DFT results

HSE06 on r2SCAN geometries gives an In atom (bonded to 6 O; 3.95 Å from the defect) at an O vacancy (charge +2; the missing O was bonded to 2 In, 1 Ga and 1 Zn; nearest metals Zn at 2.2 Å, In at 2.5 Å, In at 2.6 Å, Ga at 3.0 Å and Ga at 3.3 Å) in reduced-density amorphous InGaZnO₄ (ρ = 5.53 g cm⁻³) (remark: such values missed their lab check, which had only other elements; a learned potential made the glass; includes a lasting rearrangement of the glass) a ¹¹⁵In C_Q of -135 MHz.